{"formula": "Ag atom inserted into amorphous Al₃O₃N", "case": "mean over cells' lowest sites", "xc": "PBEsol on r2SCAN geometries", "remark": "not checked against measurements; a learned potential made the glass; charge or spin leaves the guest in some cells", "E(+/2+) - E_VBM [eV]": 0.02}
{"formula": "hexagonal GaN", "case": "boron–vacancy complex (B_Ga–V_Ga), in its lowest form at each charge", "xc": "DFT-HSE06", "remark": "not checked against measurements", "E(2−/−) - E_VBM [eV]": 1.88, "∂(ε(-1/-2) − E_VBM)/∂P [meV/GPa]": 3, "∂(E_CBM − ε(-1/-2))/∂P [meV/GPa]": 35}
{"formula": "anatase (TiO₂)", "case": "bismuth at the titanium position, net spin 1 μB at charge 0 and 0 μB at charge -1", "xc": "DD-r2SCAN", "remark": "one charge is never the lowest (negative U)", "E(−/0) - E_VBM [eV]": 2.53, "E_CBM - E(−/0) [eV]": 1.44}
{"formula": "MgZn3Se4", "sg": "P-43m", "case": "interstitial Au, an ordered alloy", "xc": "G0W0 from r2SCAN + r2SCAN relaxation energies", "remark": "a lower state may be missing; spin-orbit coupling matters here, and is left out; less sure for a partly filled d or f shell; the host's gap may be too narrow; not converged with the cell's size; not checked against measurements", "E(−/+) - E_VBM [eV]": 2.72}
{"formula": "sapphire (Al₂O₃)", "case": "lead at the aluminum position, in its lowest form at each charge", "xc": "DFT-HSE06", "remark": "not checked against measurements", "E(0/+) - E_VBM [eV]": 4.17, "∂(ε(+1/0) − E_VBM)/∂P [meV/GPa]": 18, "∂(E_CBM − ε(+1/0))/∂P [meV/GPa]": 34}
{"formula": "indium aluminum phosphide InAl₃P₄", "sg": "No. 215", "case": "silver at the indium position, an ordered alloy", "xc": "DFT-HSE06", "remark": "less sure for a partly filled d or f shell; the host's gap may be too narrow", "E(0/+) - E_VBM [eV]": 0.21, "E_CBM - E(0/+) [eV]": 2.20, "E(−/0) - E_VBM [eV]": 0.73, "E_CBM - E(−/0) [eV]": 1.67, "E(2−/−) - E_VBM [eV]": 1.22, "E_CBM - E(2−/−) [eV]": 1.18}
{"formula": "rhombohedral Bi₂Te₃", "case": "germanium at the tellurium position, on the 6c site with 3 Bi + 2 Te neighbours at a mean 3.36 Å", "xc": "r2SCAN+rVV10 with HSE06 band edges", "remark": "spin-orbit coupling matters here, and is left out; a charge may not be stable; this method missed its lab check", "E(2−/4+) - E_VBM [eV]": 0.28, "E_CBM - E(2−/4+) [eV]": 0.57}
{"formula": "Sc substituting for Hf in free-standing monolayer 1T-HfS₂", "xc": "DFT-HSE06", "remark": "a shallow level, mostly set by the cell's size; depends on the cell's size; such values missed their lab check", "E(−/0) - E_VBM [eV]": 0.26, "E_CBM - E(−/0) [eV]": 1.92, "position of the 0/-1 defect transition level relative to E_vac [eV]": -6.80}